ZrTi2MoN4 (zirconium titanium molybdenum nitride) (space group P4/mmm) / GGA-PBEsol / mean density of states in a window of roughly ±0.2 eV centred on EF: 0.499 states/eV per atom
Cu2NiAl intermetallic (space group F-43m), keeping the Cu2NiSn lattice / r²SCAN / mean density of states in a window of roughly ±0.2 eV centred on EF: 0.438 states/eV per atom / mean Fermi velocity ⟨vF⟩: 7.794 10⁵ m/s / largest local magnetic moment (spin contribution): 0.000 μB
ReS3TeW (space group P3m1) / DFT-LDA / mean density of states in a window of roughly ±0.2 eV centred on EF: 0.365 states/eV per atom
BaLaNi2S6 (barium lanthanum nickel sulfide) (space group Fm-3m) / GGA-PBEsol / mean density of states in a window of roughly ±0.2 eV centred on EF: 0.683 states/eV per atom
ZrWMo2N4 (zirconium tungsten molybdenum nitride) (space group P-3m1) / RPBE / mean density of states in a window of roughly ±0.2 eV centred on EF: 0.378 states/eV per atom
Al2BrSb (space group P-6m2), keeping the Ga2SbBr lattice / r2SCAN+rVV10 / mean density of states in a window of roughly ±0.2 eV centred on EF: 0.219 states/eV per atom
Ti2NiCu intermetallic (space group P2_1/m) / r²SCAN / mean density of states in a window of roughly ±0.2 eV centred on EF: 0.626 states/eV per atom
Ge3SSe5 (space group P3m1), keeping the Sn3SSe5 lattice / GGA-PBE / mean density of states in a window of roughly ±0.2 eV centred on EF: 0.436 states/eV per atom
A15 IrTi3 (space group Pm-3n) / GGA-PBE / mean density of states in a window of roughly ±0.2 eV centred on EF: 1.403 states/eV per atom
GeSiTiZr (space group Pmm2), [100] axis strained by +3%, remaining dimensions unchanged / WC / mean density of states in a window of roughly ±0.2 eV centred on EF: 0.542 states/eV per atom / mean Fermi velocity ⟨vF⟩: 3.529 10⁵ m/s
Cu2NiSn (space group Amm2), +2.25% uniaxial strain along [100] / r²SCAN / mean density of states in a window of roughly ±0.2 eV centred on EF: 0.405 states/eV per atom / strain-induced change in total energy: 3.679 meV/atom / uniaxial normal stress (compression negative): 3.931 GPa
LaNi2BiSi (lanthanum nickel bismuth silicide) (space group I4mm) / GGA-PBEsol / mean density of states in a window of roughly ±0.2 eV centred on EF: 0.574 states/eV per atom
S2TaTe2Ti, 2D sheet / r²SCAN / mean density of states in a window of roughly ±0.2 eV centred on EF: 0.547 states/eV per atom
Zr2NbN3 (zirconium niobium nitride) (space group Immm) / WC / mean density of states in a window of roughly ±0.2 eV centred on EF: 0.367 states/eV per atom
TaMoN2 (tantalum molybdenum nitride) (space group Imm2) / SCAN / mean density of states in a window of roughly ±0.2 eV centred on EF: 0.339 states/eV per atom / mean Fermi velocity ⟨vF⟩: 5.054 10⁵ m/s
ZrWS4 (zirconium tungsten sulfide) (space group P-6m2), (0001)-plane biaxial strain: -1% / r²SCAN (remark: doubtful: the average over energy may be far from the value at the Fermi level itself, and can even change the other way) / mean density of states in a window of roughly ±0.2 eV centred on EF: 0.156 states/eV per atom
TaWMo3Cu intermetallic (space group R3m) / DFT-LDA / mean density of states in a window of roughly ±0.2 eV centred on EF: 0.709 states/eV per atom
Mn6SnBi intermetallic (space group P-6m2), (11-20)-plane biaxial strain: -2% / DFT-LDA / mean density of states in a window of roughly ±0.2 eV centred on EF: 0.995 states/eV per atom / degree of spin polarisation around EF: -2.17 % / largest local magnetic moment (spin contribution): 2.075 μB
MoVS4 (space group P-6m2) / r²SCAN / mean density of states in a window of roughly ±0.2 eV centred on EF: 0.137 states/eV per atom / degree of spin polarisation around EF: -53.44 % / largest local magnetic moment (spin contribution): 0.851 μB
CHf3N4Ti2 (space group R3m) / TPSS / mean density of states in a window of roughly ±0.2 eV centred on EF: 0.336 states/eV per atom
NiIrGe (nickel iridium germanide) (space group P4/nmm) / GGA-PBE / mean density of states in a window of roughly ±0.2 eV centred on EF: 0.885 states/eV per atom
ordered Ir2Ge0.5Si0.5 (space group P-6m2), at 6 GPa / PBEsol+SOC / mean density of states in a window of roughly ±0.2 eV centred on EF: 0.494 states/eV per atom
ordered Ta0.5Nb0.5C (space group R-3m) / MS2 / mean density of states in a window of roughly ±0.2 eV centred on EF: 0.318 states/eV per atom / mean Fermi velocity ⟨vF⟩: 7.835 10⁵ m/s
RuNi2Cu (space group Cmmm), on the lattice of CoNi2Cu / DFT-LDA / mean density of states in a window of roughly ±0.2 eV centred on EF: 1.235 states/eV per atom / mean Fermi velocity ⟨vF⟩: 2.651 10⁵ m/s / largest local magnetic moment (spin contribution): 0.000 μB